DFT results

amorphous Ga₂O₃, Ga atom (with a share of the trapped electrons; neighbours O at 1.90, 1.90 and 1.94 Å; H at 2.13 Å; nearest metal Ga at 2.41 Å; 1.68 Å from the defect) at an O vacancy holding one H (charge -1; as H on metal; the missing O was bonded to 3 Ga; nearest metals Ga at 1.7 Å, Ga at 1.7 Å, Ga at 2.0 Å, Ga at 3.3 Å and Ga at 3.3 Å)
functional: r2SCAN meta-GGA
remark: such values missed their lab check; a learned potential made the glass; metals trap two of the electrons
⁷¹Ga quadrupolar coupling constant C_Q: -22.4 MHz
quadrupole asymmetry parameter η: 0.56

a-InGaO (In:Ga = 1:5), Ga atom (neighbours O at 1.83, 1.83, 1.86 and 1.95 Å; nearest metal Ga at 2.75 Å; 3.12 Å from the defect) at an O vacancy (charge +2; the missing O was bonded to 3 Ga; nearest metals Ga at 2.2 Å, Ga at 2.6 Å, Ga at 2.9 Å, Ga at 3.1 Å and Ga at 3.1 Å)
functional: LAK on r2SCAN geometries
remark: such values missed their lab check; a learned potential made the glass
⁷¹Ga quadrupolar coupling constant C_Q: 19.6 MHz
quadrupole asymmetry parameter η: 0.34

a-InGaO (In:Ga = 2:1), Ga atom (bonded to 4 O at 1.80 to 1.97 Å), defect-free, quenched sample 5
functional: HSE06 on r2SCAN geometries
remark: such values missed their lab check; a learned potential made the glass
⁷¹Ga quadrupolar coupling constant C_Q: 31.9 MHz

amorphous InGaZnO_x (In/Ga/Zn molar ratio 3/2/1), Ga atom (bonded to 4 O; 2.33 Å from the defect) at interstitial H (charge -1; as a hydroxyl; nearest metals Ga at 2.3 Å, Ga at 2.6 Å, Zn at 2.6 Å, Ga at 2.7 Å and In at 2.9 Å)
functional: HSE06 on r2SCAN geometries
remark: such values missed their lab check; a learned potential made the glass; it may ionize in a larger cell; metals trap two of the electrons, and in HSE06 such forms are almost never as stable as charge +1
⁷¹Ga quadrupolar coupling constant C_Q: 26.1 MHz

amorphous In-Ga-Zn oxide (In:Ga:Zn = 1:4:1), Ga atom (bonded to 4 O; 3.28 Å from the defect) at an O vacancy (charge 0; the missing O was bonded to 1 In and 2 Ga; nearest metals Ga at 1.8 Å, In at 1.8 Å, Ga at 2.6 Å, Ga at 3.3 Å and Ga at 3.3 Å)
functional: HSE06 on r2SCAN geometries
remark: such values missed their lab check; a learned potential made the glass
⁷¹Ga quadrupolar coupling constant C_Q: 10.1 MHz

amorphous Ga-Zn oxide (Ga:Zn = 1:2), Ga atom (with a share of the trapped electrons; neighbours O at 1.89, 1.96 and 1.97 Å; nearest metal Zn at 2.41 Å; 5.71 Å from the defect) at interstitial H (charge -1; as a hydroxyl; nearest metals Zn at 2.2 Å, Zn at 2.4 Å, Zn at 2.4 Å, Zn at 2.5 Å and Zn at 2.6 Å)
functional: LAK on r2SCAN geometries
remark: such values missed their lab check; a learned potential made the glass; metals trap two of the electrons, and in HSE06 such forms are almost never as stable as charge +1; includes a lasting rearrangement of the glass
⁷¹Ga quadrupolar coupling constant C_Q: -30.4 MHz
quadrupole asymmetry parameter η: 0.49

a-GaZnO (Ga:Zn = 5:1), Ga atom (bonded to 4 O; 3.76 Å from the defect) at an O vacancy with one H 2.8 Å away (charge -1; as H on metal; the missing O was bonded to 3 Ga; the metals nearest to the vacant site are Ga at 1.5 Å, Ga at 1.6 Å, Ga at 2.3 Å, Ga at 2.9 Å and Ga at 3.1 Å)
functional: HSE06 on r2SCAN geometries
remark: such values missed their lab check; a learned potential made the glass; metals trap two of the electrons
⁷¹Ga quadrupolar coupling constant C_Q: 25.0 MHz

a-InGaO (In:Ga = 1:2), Ga atom (bonded to 4 O at 1.84 to 1.88 Å), defect-free, quenched sample 6
functional: HSE06 on r2SCAN geometries
remark: such values missed their lab check; a learned potential made the glass
⁷¹Ga quadrupolar coupling constant C_Q: -19.0 MHz